| Compound | Space group | System | Theory | Result | lab value |
|---|---|---|---|---|---|
| NaLiS | P213 | - | r²SCAN | mass per unit volume 1.68 g/cm³; decomposition energy (negative if stable) 65 meV atom⁻¹; cohesion energy 3.21 eV/atom | - |
| KNb₂O₃N | Pm, no. 6 | spin-unpolarized | r²SCAN+rVV10 | mass per unit volume 4.44 g/cm³; cohesion energy 6.12 eV/atom | - |
| Hf₃Ti₂Ir₃Cu | P6₃/mcm, no. 193 | - | r²SCAN | mass per unit volume 13.82 g/cm³; decomposition energy (negative if stable) 103 meV atom⁻¹; cohesion energy 6.67 eV/atom; D(EF) 0.69 per eV per atom | - |
| BiInS₃ | Pnma, no. 62 | - | rev-vdW-DF2 | mass per unit volume 5.77 g/cm³ | - |
| Dy3B8S11Cl3 | P21/m | - | r²SCAN+rVV10 | mass per unit volume 3.38 g/cm³; decomposition energy (negative if stable) 28 meV atom⁻¹ | - |
| HgTi₂OTe₂ | P4/mmm, no. 123 | - | r²SCAN | mass per unit volume 6.31 g/cm³; decomposition energy (negative if stable) -10 meV atom⁻¹; cohesion energy 4.23 eV/atom; D(EF) 0.03 per eV per atom | - |
| K₅Mo₁₁O₃₁ | P2, no. 3 | - | r²SCAN+U | mass per unit volume 4.71 g/cm³; decomposition energy (negative if stable) 55 meV atom⁻¹; D(EF) 0.04 per eV per atom | - |
| Sc₃Fe₄Ge₄ | Immm, no. 71 | - | r²SCAN | mass per unit volume 6.16 g/cm³; decomposition energy (negative if stable) 27 meV atom⁻¹; cohesion energy 4.70 eV/atom; D(EF) 0.66 per eV per atom | - |
| YRhTe | Pnma, no. 62 | spin-unpolarized | PBE | mass per unit volume 8.19 g/cm³; cohesion energy 5.11 eV/atom; D(EF) 0.15 per eV per atom | - |
| Li2TmMg6 | P-31m | - | r²SCAN | mass per unit volume 2.64 g/cm³; D(EF) 0.46 per eV per atom | - |
| Nb3Ni9Al4 | Pm-3m | - | PBE | mass per unit volume 7.28 g/cm³; decomposition energy (negative if stable) 67 meV atom⁻¹; cohesion energy 5.24 eV/atom; D(EF) 0.74 per eV per atom | - |
| YFeGe₂ | Cmcm, no. 63 | - | r²SCAN | mass per unit volume 6.59 g/cm³; decomposition energy (negative if stable) 75 meV atom⁻¹; cohesion energy 4.62 eV/atom; D(EF) 0.37 per eV per atom | - |
| Al₂(HPO₄)(H₂PO₄)(PO₄) | P1, no. 1 | - | r²SCAN | mass per unit volume 2.17 g/cm³; cohesion energy 5.27 eV/atom | - |
| chalcopyrite CuGaSe₂ | I4̄2d, no. 122 | - | r²SCAN | mass per unit volume 5.54 g/cm³; decomposition energy (negative if stable) -42 meV atom⁻¹; cohesion energy 3.52 eV/atom | density = 5.56 g/cm³ (chalcopyrite), cohesive energy = 3.456 eV per atom (mass spectrometry) |
| CeCo2Ge2 | I4/mmm | - | PBE | mass per unit volume 8.08 g/cm³; decomposition energy (negative if stable) -48 meV atom⁻¹; cohesion energy 4.95 eV/atom; D(EF) 1.19 per eV per atom | - |
| Na₃CuF₅ | C2/c, no. 15 | - | r²SCAN | mass per unit volume 3.33 g/cm³; decomposition energy (negative if stable) 88 meV atom⁻¹; cohesion energy 3.80 eV/atom | - |
| CsNaSe | P4/nmm, no. 129 | - | PBE | mass per unit volume 3.75 g/cm³; decomposition energy (negative if stable) -32 meV atom⁻¹; cohesion energy 2.58 eV/atom | - |
| Heusler Li₂CaSn | - | - | PBE | mass per unit volume 3.43 g/cm³; decomposition energy (negative if stable) -48 meV atom⁻¹; cohesion energy 2.59 eV/atom; D(EF) 0.06 per eV per atom | - |
| Cs₄CuO₄ | P1̄, no. 2 | - | r²SCAN | mass per unit volume 4.94 g/cm³; decomposition energy (negative if stable) 62 meV atom⁻¹; cohesion energy 3.09 eV/atom | - |
| TiMnCoSi | F4̄3m, no. 216 | - | r²SCAN | mass per unit volume 6.89 g/cm³; cohesion energy 4.87 eV/atom | - |
| ordered Zr₀.₅Ti₀.₅F₃ | Fm3̄m, no. 225 | - | r²SCAN+rVV10 | mass per unit volume 3.06 g/cm³; decomposition energy (negative if stable) 67 meV atom⁻¹; cohesion energy 5.74 eV/atom | - |
| NbGaAl2 | I-4m2 | - | r²SCAN | mass per unit volume 5.76 g/cm³; cohesion energy 4.55 eV/atom; D(EF) 0.14 per eV per atom | - |
| LiCaAgC4 | C2 | - | r²SCAN | mass per unit volume 2.90 g/cm³; decomposition energy (negative if stable) 395 meV atom⁻¹; cohesion energy 5.04 eV/atom | - |
| CrCl₂ | Pnnm, no. 58 | - | r²SCAN+U+rVV10 | mass per unit volume 3.03 g/cm³; decomposition energy (negative if stable) -78 meV atom⁻¹ | density = 2.88 g/cm³ (298 K) |